PBEsol ΔSCF on r2SCAN+rVV10 geometries run on clean α-Al2O3(1-102) surface, Cl atom (bonded to Al of the surface) of reacted SiMe3Cl (split into C3H9Si (on O) and Cl (on Al)), coverage 0.82 × 10¹⁴ cm⁻² (remark: not checked against measurements; other products may be lower) finished: core-level shift (CLS) of Cl 2p3/2 with respect to Cl bound to Si in the free chlorotrimethylsilane molecule = -2.22 eV